MgB2GeN4 (I-42m), -1.2% uniaxial strain along [100] by HSE06 hybrid DFT => calculated smallest direct gap 4.481 eV
1T-vanadium diselenide by SCAN => density of states within about 0.2 eV of the Fermi level 0.502 states/eV per atom, mean Fermi velocity 1.847 10⁵ m/s, spin polarisation near the Fermi level 84.09 %, largest spin moment on one atom 1.350 μB
orthorhombic W2V3 (Fmmm, orthorhombic), with the lattice vectors of Ta2V3 by r2SCAN meta-GGA (remark: without LO-TO splitting) => highest zone-center phonon frequency 244 cm-1
Pb5Se4Te (C2/m), +1.5% uniaxial strain along [001], other dimensions held by GGA-PBEsol => lowest optical phonon at the zone centre (negative if imaginary) 32.66 cm⁻¹